[r2SCAN] a-InGaZnO4 with interstitial O (remark: a learned potential made the glass; not checked against measurements; it may sooner change its charge at most sites; a lower hop is often missed): standard deviation over sites of the lowest single-hop barrier (charge 0, the O-O bond passes to another pair of O) = 0.19 eV